Calculated properties

| Crystal | Symmetry | Method | Remark | Energy of mixing from CdSe and MgSe in the P3121 structure [meV/atom] |
|---|---|---|---|---|
| MgCd2Se3 | C2 | DFT-HSE06 | doubtful: a label or description may not fit the structure that was computed | 34.42 |
| Mg2CdSe3 | No. 12 | MACE-MPA-0 (machine-learned potential) | doubtful: a label or description may not fit the structure that was computed | 29.68 |